* lithium ytterbium tungsten oxide LiYbW₂O₈ in P2/c, No. 13: r2SCAN gap slope with pressure 17.0 meV/GPa, theoretical gap slope with log volume -1.64 eV, theoretical least direct gap slope with log volume -1.41 eV, log moment slope with log volume -0.01, hydrostatic bulk modulus 96.1 GPa
* Ag₅PO₄Se in P4/nmm, No. 129: r2SCAN gap slope with pressure -8.0 meV/GPa, theoretical gap slope with log volume 0.55 eV, theoretical least direct gap slope with log volume -0.41 eV, hydrostatic bulk modulus 69.7 GPa
* lanthanum niobium oxide La₃NbO₇ in Cmcm, No. 63: r2SCAN gap slope with pressure -10.2 meV/GPa, theoretical gap slope with log volume 1.27 eV, theoretical least direct gap slope with log volume 1.55 eV, hydrostatic bulk modulus 124 GPa
* Sn2SeS3 in Pmn21: r2SCAN+rVV10 gap slope with pressure -69.0 meV/GPa, theoretical gap slope with log volume 1.69 eV, theoretical least direct gap slope with log volume 1.34 eV, hydrostatic bulk modulus 24.5 GPa
* Sr₂P₂Se₆ in P2₁/c, No. 14: r2SCAN+rVV10 gap slope with pressure -4.3 meV/GPa, theoretical gap slope with log volume 0.14 eV, theoretical least direct gap slope with log volume 0.14 eV, hydrostatic bulk modulus 33.1 GPa
* barium zinc sulfide BaZnS₂ in Pnma, No. 62: r2SCAN+rVV10 gap slope with pressure -61.5 meV/GPa, theoretical gap slope with log volume 2.93 eV, theoretical least direct gap slope with log volume 2.89 eV, hydrostatic bulk modulus 47.6 GPa
* copper aluminum sulfide CuAl₅S₈ in F4̄3m, No. 216: r2SCAN gap slope with pressure 8.8 meV/GPa, theoretical gap slope with log volume -0.86 eV, theoretical least direct gap slope with log volume -0.93 eV, hydrostatic bulk modulus 97.8 GPa
* HgC₄N₂H₄Br₂ in Imma, No. 74: r2SCAN+rVV10 gap slope with pressure -206 meV/GPa, theoretical gap slope with log volume 3.36 eV, theoretical least direct gap slope with log volume 2.98 eV, hydrostatic bulk modulus 16.3 GPa
* PtSeS in C2/m, No. 12: r2SCAN+rVV10 gap slope with pressure -208 meV/GPa, theoretical gap slope with log volume 6.56 eV, theoretical least direct gap slope with log volume 2.91 eV, hydrostatic bulk modulus 31.5 GPa
* aluminum selenide Al₇Se₁₀ in R32, No. 155: r2SCAN+rVV10 gap slope with pressure 73.0 meV/GPa, theoretical gap slope with log volume -1.99 eV, theoretical least direct gap slope with log volume -1.95 eV, hydrostatic bulk modulus 27.2 GPa
* lithium strontium technetium hydride LiSr₂TcH₆ in P3̄m1, No. 164: r2SCAN gap slope with pressure 55.9 meV/GPa, theoretical gap slope with log volume -2.05 eV, theoretical least direct gap slope with log volume -1.70 eV, hydrostatic bulk modulus 36.7 GPa
* K₂Co(CO₃)₂·4H₂O in P2₁/c, No. 14: r2SCAN+U+rVV10 gap slope with pressure 21.4 meV/GPa, theoretical gap slope with log volume -0.63 eV, theoretical least direct gap slope with log volume 0.51 eV, log moment slope with log volume -0.01, hydrostatic bulk modulus 29.4 GPa